Calculated properties

Formula & Space group & Case & Theory & Remark & Result \\
\hline
Pd₃Bi & Pmma, no. 51 & r2SCAN-relaxed structure, c < b < a & r2SCAN with spin–orbit coupling + Boltzmann transport with a constant mean free path & the same calculation in r2SCAN missed its lab check; a component's sign depends on the scattering that is assumed & ordinary weak-field Hall coefficient at 295 K (negative if electron-like) (field along a) -0.284 ×10⁻¹⁰ m³/C; ordinary weak-field Hall coefficient at 295 K (negative if electron-like) (field along b) -4.38 ×10⁻¹⁰ m³/C; ordinary weak-field Hall coefficient at 295 K (negative if electron-like) (field along c) -0.917 ×10⁻¹⁰ m³/C; ordinary weak-field Hall coefficient at 295 K (negative if electron-like) (averaged over directions) -1.86 ×10⁻¹⁰ m³/C \\
ZrRhGa & P6̄2m, no. 189 & cell and coordinates from the r²SCAN meta-GGA & r2SCAN with spin–orbit coupling + Boltzmann transport with a constant relaxation time & the same calculation in r2SCAN missed its lab check on Hall coefficients for a constant mean free path; so anisotropic that a polycrystal's value can lie far from the mean & ordinary weak-field Hall coefficient at 295 K (negative if electron-like) (field along a) -1.94 ×10⁻¹⁰ m³/C; ordinary weak-field Hall coefficient at 295 K (negative if electron-like) (field along c) 4.50 ×10⁻¹⁰ m³/C; ordinary weak-field Hall coefficient at 295 K (negative if electron-like) (averaged over directions) 0.206 ×10⁻¹⁰ m³/C \\
B2 ScRh & Pm-3m & - & PBEsol + Boltzmann transport with electron-phonon scattering & the same calculation in r2SCAN missed its lab check on Hall coefficients for a constant mean free path & ordinary weak-field Hall coefficient at 295 K (negative if electron-like) 1.75 ×10⁻¹⁰ m³/C; phonon-limited Hall mobility at 295 K 49 cm²/(V s) \\
TiRuSi & Ima2, no. 46 & r2SCAN-optimized geometry with lattice parameters c < a < b & HSE06 + Boltzmann transport with a constant mean free path & the same calculation in r2SCAN missed its lab check; a component's sign depends on the scattering that is assumed; so anisotropic that a polycrystal's value can lie far from the mean & ordinary weak-field Hall coefficient at 295 K (negative if electron-like) (field along a) -7.87 ×10⁻¹⁰ m³/C; ordinary weak-field Hall coefficient at 295 K (negative if electron-like) (field along b) 9.68 ×10⁻¹⁰ m³/C; ordinary weak-field Hall coefficient at 295 K (negative if electron-like) (field along c) -17.1 ×10⁻¹⁰ m³/C; ordinary weak-field Hall coefficient at 295 K (negative if electron-like) (averaged over directions) -5.09 ×10⁻¹⁰ m³/C \\
NaAlGe & P4/nmm, no. 129 & cell and coordinates from the r²SCAN meta-GGA & HSE06 + Boltzmann transport with a constant mean free path & the same calculation in r2SCAN missed its lab check; so anisotropic that a polycrystal's value can lie far from the mean & ordinary weak-field Hall coefficient at 295 K (negative if electron-like) (field along a) 329 ×10⁻¹⁰ m³/C; ordinary weak-field Hall coefficient at 295 K (negative if electron-like) (field along c) -12.9 ×10⁻¹⁰ m³/C; ordinary weak-field Hall coefficient at 295 K (negative if electron-like) (averaged over directions) 215 ×10⁻¹⁰ m³/C \\
LuAlB4 & Pbam & r2SCAN structure, axes c < a < b & PBEsol + Boltzmann transport with a constant relaxation time & the same calculation in r2SCAN missed its lab check on Hall coefficients for a constant mean free path; the mean Hall coefficient's sign depends on the scattering that is assumed; so anisotropic that a polycrystal's value can lie far from the mean & ordinary weak-field Hall coefficient at 295 K (negative if electron-like) (field along a) 4.04 ×10⁻¹⁰ m³/C; ordinary weak-field Hall coefficient at 295 K (negative if electron-like) (field along b) -2.17 ×10⁻¹⁰ m³/C; ordinary weak-field Hall coefficient at 295 K (negative if electron-like) (field along c) -8.45 ×10⁻¹⁰ m³/C; ordinary weak-field Hall coefficient at 295 K (negative if electron-like) (averaged over directions) -2.19 ×10⁻¹⁰ m³/C \\
monoclinic Ni₄B₃ & - & r2SCAN-relaxed structure, b < a < c & LAK + Boltzmann transport with a constant mean free path & the same calculation in r2SCAN missed its lab check; a component's sign depends on the scattering that is assumed & ordinary weak-field Hall coefficient at 295 K (negative if electron-like) (averaged over directions) 1.08 ×10⁻¹⁰ m³/C \\
ScRhGe & Pnma, no. 62 & r2SCAN-relaxed structure, b < a < c & r2SCAN + Boltzmann transport with a constant mean free path & this method missed its lab check; the mean Hall coefficient's sign depends on the scattering that is assumed; the bands' parts of the mean Hall coefficient nearly cancel, so unequal scattering could change even its sign & ordinary weak-field Hall coefficient at 295 K (negative if electron-like) (field along a) 4.09 ×10⁻¹⁰ m³/C; ordinary weak-field Hall coefficient at 295 K (negative if electron-like) (field along b) 2.40 ×10⁻¹⁰ m³/C; ordinary weak-field Hall coefficient at 295 K (negative if electron-like) (field along c) -6.82 ×10⁻¹⁰ m³/C; ordinary weak-field Hall coefficient at 295 K (negative if electron-like) (averaged over directions) -0.110 ×10⁻¹⁰ m³/C \\
D024 ZrPt3 & P63/mmc & r2SCAN structure & r2SCAN + Boltzmann transport with a constant mean free path & this method missed its lab check; a component's sign depends on the scattering that is assumed; the bands' parts of the mean Hall coefficient nearly cancel, so unequal scattering could change even its sign; so anisotropic that a polycrystal's value can lie far from the mean & ordinary weak-field Hall coefficient at 295 K (negative if electron-like) (field along a) -9.97 ×10⁻¹⁰ m³/C; ordinary weak-field Hall coefficient at 295 K (negative if electron-like) (field along c) 33.5 ×10⁻¹⁰ m³/C; ordinary weak-field Hall coefficient at 295 K (negative if electron-like) (averaged over directions) 4.52 ×10⁻¹⁰ m³/C \\
RbAgF₃ & I4/mcm, no. 140 & cell and coordinates from the r²SCAN meta-GGA & HSE06 + Boltzmann transport with a constant relaxation time & the same calculation in r2SCAN missed its lab check on Hall coefficients for a constant mean free path; the mean Hall coefficient's sign depends on the scattering that is assumed & ordinary weak-field Hall coefficient at 295 K (negative if electron-like) (field along a) -0.560 ×10⁻¹⁰ m³/C; ordinary weak-field Hall coefficient at 295 K (negative if electron-like) (field along c) 12.8 ×10⁻¹⁰ m³/C; ordinary weak-field Hall coefficient at 295 K (negative if electron-like) (averaged over directions) 3.88 ×10⁻¹⁰ m³/C \\
full-Heusler ScPt₂Sn & - & cell and coordinates from the r²SCAN meta-GGA & LAK + Boltzmann transport with a constant mean free path & the same calculation in r2SCAN missed its lab check; the lattice has imaginary phonons at 295 K in one or more functionals & ordinary weak-field Hall coefficient at 295 K (negative if electron-like) 0.201 ×10⁻¹⁰ m³/C \\
Ta5Ni4P4 & I4/m & r2SCAN structure & PBEsol + Boltzmann transport with a constant mean free path & the same calculation in r2SCAN missed its lab check & ordinary weak-field Hall coefficient at 295 K (negative if electron-like) (field along a) 2.51 ×10⁻¹⁰ m³/C; ordinary weak-field Hall coefficient at 295 K (negative if electron-like) (field along c) 1.20 ×10⁻¹⁰ m³/C; ordinary weak-field Hall coefficient at 295 K (negative if electron-like) (averaged over directions) 2.07 ×10⁻¹⁰ m³/C \\
TaPd₂ & Immm, no. 71 & relaxed using the r2SCAN functional, a the shortest axis and c the longest & LAK + Boltzmann transport with a constant relaxation time & the same calculation in r2SCAN missed its lab check on Hall coefficients for a constant mean free path; the mean Hall coefficient's sign depends on the scattering that is assumed; so anisotropic that a polycrystal's value can lie far from the mean & ordinary weak-field Hall coefficient at 295 K (negative if electron-like) (field along a) 0.383 ×10⁻¹⁰ m³/C; ordinary weak-field Hall coefficient at 295 K (negative if electron-like) (field along b) -1.16 ×10⁻¹⁰ m³/C; ordinary weak-field Hall coefficient at 295 K (negative if electron-like) (field along c) 0.721 ×10⁻¹⁰ m³/C; ordinary weak-field Hall coefficient at 295 K (negative if electron-like) (averaged over directions) -0.019 ×10⁻¹⁰ m³/C \\
cubic CsHgCl₃ & Pm3̄m, no. 221 & cell and coordinates from the r²SCAN meta-GGA & r2SCAN + Boltzmann transport with a constant mean free path & this method missed its lab check; without dispersion, so weakly bound layers or chains may lie too far apart; its Fermi surface is small, so slight doping could change this greatly; it has a gap, or nearly one, in some functional, so may be no metal; may not be converged; the bands' parts of the mean Hall coefficient nearly cancel, so unequal scattering could change even its sign & ordinary weak-field Hall coefficient at 295 K (negative if electron-like) -21.1 ×10⁻¹⁰ m³/C \\
La5Ru3Al2 & I213 & r2SCAN structure & r2SCAN + Boltzmann transport with a constant mean free path & this method missed its lab check; the bands' parts of the mean Hall coefficient nearly cancel, so unequal scattering could change even its sign & ordinary weak-field Hall coefficient at 295 K (negative if electron-like) 1.58 ×10⁻¹⁰ m³/C \\
Mg₂Hg & Pnma, no. 62 & r2SCAN-relaxed structure, b < a < c & PBEsol + Boltzmann transport with a constant relaxation time & the same calculation in r2SCAN missed its lab check on Hall coefficients for a constant mean free path; the mean Hall coefficient's sign depends on the scattering that is assumed & ordinary weak-field Hall coefficient at 295 K (negative if electron-like) (field along a) 1.71 ×10⁻¹⁰ m³/C; ordinary weak-field Hall coefficient at 295 K (negative if electron-like) (field along b) -0.218 ×10⁻¹⁰ m³/C; ordinary weak-field Hall coefficient at 295 K (negative if electron-like) (field along c) 1.93 ×10⁻¹⁰ m³/C; ordinary weak-field Hall coefficient at 295 K (negative if electron-like) (averaged over directions) 1.14 ×10⁻¹⁰ m³/C \\